Computed values

regular O atom (as a self-trapping site) near the interface of amorphous HfO2 on amorphous SiO2, 0.6 Å from interface 2 in a-HfO₂, coordinated by 1 Hf and 1 Si
functional: HSE06
remark: one site in one model; the glass itself may hold the carrier; this method missed its lab check; includes rebonding
vertical level above valence band of amorphous HfO2 (charge +1 to 0): 1.79 eV
relaxation energy after the vertical transition (charge +1 to 0): 1.58 eV
mass-weighted displacement ΔQ between the charge states (+1/0): 8.0 amu^½ Å